Calculated properties

1. InS [P6_3mc]: r2SCAN (remark: doubtful) density of states at the Fermi level 0.335 states/eV per atom
2. CuSbS2 [C2/m]: PBE density of states at the Fermi level 0.127 states/eV per atom
3. Cu [Fm-3m]: PBE density of states at the Fermi level 0.295 states/eV per atom, mean Fermi velocity 11.27 10⁵ m/s
4. ordered Zr0.5Ti0.5Se2, two-dimensional crystal, isotropic in-plane strain of +0.8%: GFN1-xTB (tight binding) density of states at the Fermi level 0.374 states/eV per atom, energy relative to the unstrained cell 0.604 meV/atom, mean in-plane stress, positive in tension 0.357 N/m
5. MoReTe4 [P-6m2]: r²SCAN+rVV10 density of states at the Fermi level 0.363 states/eV per atom, spin polarisation near the Fermi level 81.29 %, largest spin moment on one atom 1.025 μB
6. Ag5As [R32], +1.6% biaxial strain in the (0001) plane: r2SCAN density of states at the Fermi level 0.171 states/eV per atom
7. KLaRuO4 [I4mm], (001) plane strained biaxially by +4.5%: r2SCAN density of states at the Fermi level 0.836 states/eV per atom, energy relative to the unstrained cell 45.78 meV/atom, mean in-plane stress, positive in tension 10.03 GPa
8. MnSe [P6_3/mmc]: PBE (remark: not the ground state) density of states at the Fermi level 0.552 states/eV per atom, mean Fermi velocity 3.982 10⁵ m/s, spin polarisation near the Fermi level 11.50 %, largest spin moment on one atom 3.925 μB
9. IrPd3 [P-6m2], at 2 GPa: PBE density of states at the Fermi level 1.738 states/eV per atom
10. GeSe2 [P-3m1]: LDA density of states at the Fermi level 0.340 states/eV per atom, mean Fermi velocity 3.420 10⁵ m/s, energy relative to the I-42d structure 49.56 meV/atom
11. RuNiAl2 [P4/mmm], uniaxial [001] strain of +2.4%: LAK density of states at the Fermi level 0.349 states/eV per atom, mean Fermi velocity 5.189 10⁵ m/s
12. NbMoSe3S [P3m1], (0001) plane strained biaxially by +3%: r²SCAN+rVV10 density of states at the Fermi level 0.517 states/eV per atom
13. Ta3NbC4 [Pm-3m], +0.8% biaxial strain in the (001) plane: r2SCAN density of states at the Fermi level 0.336 states/eV per atom
14. MgCoAu [Amm2], P = 2.5 GPa: PBEsol density of states at the Fermi level 0.779 states/eV per atom, spin polarisation near the Fermi level -55.50 %, largest spin moment on one atom 1.577 μB
15. Ge2SbGaTe5 [P3m1]: rVV10 (remark: doubtful) density of states at the Fermi level 0.344 states/eV per atom
16. TiTaAl6 [P4/mmm]: LDA density of states at the Fermi level 0.269 states/eV per atom
17. WC-type TaC: PBE density of states at the Fermi level 0.846 states/eV per atom, mean Fermi velocity 3.691 10⁵ m/s
18. VSe2 [P-3m1], in the HfSe2 lattice: r2SCAN density of states at the Fermi level 0.724 states/eV per atom, mean Fermi velocity 2.298 10⁵ m/s, spin polarisation near the Fermi level 78.79 %, largest spin moment on one atom 1.457 μB
19. bcc Ge, P = 0.5 GPa: WC density of states at the Fermi level 0.492 states/eV per atom, mean Fermi velocity 16.18 10⁵ m/s, elastic constant C11 57.81 GPa, elastic constant C12 85.96 GPa, elastic constant C44 21.07 GPa
20. CaHoPd2 [Fm-3m]: PBEsol (remark: not the ground state; doubtful) density of states at the Fermi level 2.388 states/eV per atom
21. PdNiSi2 [Pmc2_1]: PBE (remark: doubtful: the k-mesh, or the interpolation on it, may be too coarse) density of states at the Fermi level 0.317 states/eV per atom
22. Hf3Ti3AuAl2 [Amm2]: LDA density of states at the Fermi level 0.916 states/eV per atom
23. MgSiN2 [P-6m2]: LDA density of states at the Fermi level 0.599 states/eV per atom, mean Fermi velocity 1.835 10⁵ m/s
24. YAl2Si2 [P-3m1], at 2 GPa: PBEsol density of states at the Fermi level 0.320 states/eV per atom
25. MnS [P63/mmc]: MS2 (remark: not the ground state) density of states at the Fermi level 0.571 states/eV per atom, mean Fermi velocity 3.362 10⁵ m/s, spin polarisation near the Fermi level 33.38 %, largest spin moment on one atom 4.245 μB [measured: MnS (α, Fm-3m): ordered moment = 5 μB (for Mn, 4.2 K)]
26. SrTi3O6 [P4/mmm]: r²SCAN+rVV10 density of states at the Fermi level 0.149 states/eV per atom, spin polarisation near the Fermi level 79.30 %, largest spin moment on one atom 1.609 μB
27. hexagonal close-packed Pt: r²SCAN+rVV10 (remark: doubtful) density of states at the Fermi level 1.399 states/eV per atom
28. Mg2Pb2As3P [R3m]: PBEsol density of states at the Fermi level 0.117 states/eV per atom
29. HfZrSe4 [R-3m]: r2SCAN density of states at the Fermi level 0.168 states/eV per atom
30. RuWO5 [Amm2], (100) plane strained biaxially by +0.75%: WC density of states at the Fermi level 0.233 states/eV per atom
31. rutile NbO2: r2SCAN density of states at the Fermi level 0.494 states/eV per atom
32. NiPtCu6 [Fm-3m]: PBE density of states at the Fermi level 0.510 states/eV per atom, shear modulus (Hill average) 52.38 GPa, Young's modulus (Hill average) 141.8 GPa, elastic constant C11 197.6 GPa, elastic constant C12 143.5 GPa, elastic constant C44 81.34 GPa